Simulation summary

Q: What does r2SCAN+rVV10//rev-vdW-DF2 give for dissociation of adsorbed Ru(cyclo[C(CH2CH2)CHCHCHCH]) into Ru* and cyclo[C(CH2CH2)CHCHCHCH]* on Ru(10-11) (remark: this method puts whole depositions too far uphill)?
A: The reaction energy with each species adsorbed separately is -0.19 eV.

Task: estimate the rev-vdW-DF2 result for *MoOI → *MoI + *O over Mo(111) (remark: this method puts whole depositions too far uphill).
Answer: reaction energy with each species adsorbed separately 0.25 eV

Q: What does optB88-vdW//rev-vdW-DF2 give for the reaction CH3CHCH2* → CH2CHCH2* + H* on Rh(211) (remark: not checked against measurements)?
A: The reaction energy with each species adsorbed separately is -0.43 eV.

Q: What does r2SCAN+rVV10 give for the reaction O-H* + MoO2Cl2 → O-MoO2Cl* + HCl at a full inhibitor layer of butylphosphonic acid (bound by BuPO3H2 + OH* → PC4H10O3* + H2O; 3.4 per nm²), less one molecule per cell, on a-SiO2 with an OH site density of 4.1 sites/nm² (surface cell area 1.45 nm²) (remark: not checked against measurements; one patch of a glass that a learned potential made; the slab has a lower form)?
A: The reaction energy with the products still adsorbed, referenced to the separated reactants is -0.30 eV.

Task: estimate the RPBE//rev-vdW-DF2 result for *AlH3Cl → *AlH2Cl + *H over W(110) (remark: this method puts whole depositions too far uphill).
Answer: reaction energy with each species adsorbed separately -0.24 eV